DFT results

DFT (r2SCAN) gives LiLa7Fe6C14 in Amm2 a volume per atom of 14.4 Å³ per atom.

DFT (r2SCAN) gives TaMo2C2 in Pnma a formation energy from the elements of -0.33 eV atom⁻¹.